DFT results

crystal	space group	system	method	remark	result
NiPdPtFe	Pmm2	-	MACE-MPA-0 (machine-learned potential)	-	mean atomic volume 14 A^3/atom
Bi₂Mg₄O	I4/mmm	-	MACE-MPA-0 (machine-learned potential)	-	shear modulus (VRH average) 27.14 GPa; E_VRH 66.96 GPa; elastic stiffness constant C11 76.78 GPa; elastic stiffness constant C12 21.49 GPa; elastic stiffness constant C13 24.57 GPa; elastic stiffness constant C33 82.68 GPa
Ni₄TiZrHfAs₃P	Pm	biaxial ε∥ = -1%, (001) plane	PBEsol	doubtful: the average over energy may be far from the value at the Fermi level itself, and can even change the other way	density of electronic states g(E) within roughly 0.4 eV on either side of the Fermi level 0.406 states/eV per atom
Pb₂Cd₃Se₄Te	R3m	-	BEEF-vdW	-	mean atomic volume 36 A^3/atom
Cu₂CaO₃	Cmmm	-	r2SCAN	-	mean atomic volume 12 A^3/atom
Hf₂CaKO₆	Cmmm	-	SevenNet-0 (machine-learned potential)	without LO-TO splitting	highest Γ-point phonon frequency 705 1/cm
Y₄La	R3̄m	-	PET-OMat-S (machine-learned potential)	-	compression modulus 34 GPa
TiV₄C₅	R3̄m	at 3 gigapascals	HSE06	-	mean atomic volume 9 A^3/atom